crystal; space group; case; theory; remark; result
Y2AgCuO4; P-6m2; -; DFT (r2SCAN); -; "optical permittivity ε_opt 4.63; ionic permittivity 5.49; index of refraction 2.15; birefringence Δn 0.099; normal-incidence reflectance below the band gap 0.134; optical polarizability 16.6 Å³ per formula unit"
monoclinic strontium orthosilicate; -; O 1s core level, reference: IrO2, in space group 136; DFT (r2SCAN); -; "electron binding energy with the valence band edge E_v taken as zero 528.41 eV; BE shift -1.59 eV; initial-state shift -3.97 eV; screening contribution to the core-level shift 2.38 eV"
bismuth niobate (BiNbO4); Cmc21; conduction electrons; r2SCAN + SOC; -; "maximum PF/τ at 300 K 4.9 ×10¹⁰ W/(m K² s); maximum PF/τ at 600 K 12 ×10¹⁰ W/(m K² s); maximum PF/τ at 900 K 21 ×10¹⁰ W/(m K² s)"
O8 Pd4 Sr1; R-3m; -; DFT (r2SCAN); -; "rms vibrational amplitude of strontium along a single axis at T = 0 K 0.044 angstrom; rms vibrational amplitude of palladium along a single axis at T = 0 K 0.032 angstrom; rms vibrational amplitude of oxygen along a single axis at T = 0 K 0.053 angstrom"
Sc5SiS4; I4/m; -; DFT (r2SCAN); -; "plasma frequency along the a axis 4.5 eV; plasma frequency ω_p along c 5.3 eV"
α-BaTi(PO4)2; -; -; DFT (r2SCAN); has imaginary modes; "minimum phonon frequency (negative if imaginary) -17 cm⁻¹; highest phonon frequency ω_max 1186 cm⁻¹"
Ag1 La1 O3; Pbcm; -; DFT (r2SCAN); -; "root-mean-square displacement of silver atoms along a at 298 K 0.083 angstrom; √⟨u_b²⟩ of Ag at 298 K 0.069 angstrom; Ag c-axis RMS displacement at 298 K 0.061 angstrom; root-mean-square displacement of lanthanum atoms along a at 298 K 0.070 angstrom; √⟨u_b²⟩ of La at 298 K 0.076 angstrom; La c-axis RMS displacement at 298 K 0.068 angstrom"
CaIrGe3; I4mm; -; PBEsol + SOC; -; phonon energy at which the cumulative resistivity at 77 K reaches 50% of its total 11 meV
Al1 Au1 Se2; Ibam; at 600 kelvin; r2SCAN+rVV10; -; "size of cubic forces relative to harmonic forces in per cent for classical thermal motion 27; four-phonon share of heat-carrying phonon scattering in per cent 24; wave-like tunneling share of κ_L in percent 5"
La2 N2 Se1; C2/c; holes; HSE06 + SOC; -; "maximum PF/τ at 300 K 21 ×10¹⁰ W/(m K² s); maximum PF/τ at 600 K 42 ×10¹⁰ W/(m K² s); maximum PF/τ at 900 K 64 ×10¹⁰ W/(m K² s)"
Ba3 Fe2 O6; I4/mmm; -; r2SCAN+U; -; specific heat c_v at 298 K 0.379 J g⁻¹ K⁻¹
O6 Sc2 Se1; P321; at 300 kelvin; DFT (r2SCAN); -; "phonon frequency below which 50% of the heat is carried for a grain size of 100 nm 84 cm⁻¹; phonon frequency below which 90% of the heat is carried for a grain size of 100 nm 214 cm⁻¹"